DFT results

Ni3Sn4 (C2/m, no. 12) by r²SCAN (remark: doubtful: the average over energy may be far from the value at the Fermi level itself, and can even change the other way) → DOS within ~0.2 eV of E_F 0.387 states/eV per atom
LaRuC2 (Cmcm) by BEEF-vdW → DOS within ~0.2 eV of E_F 0.559 states/eV per atom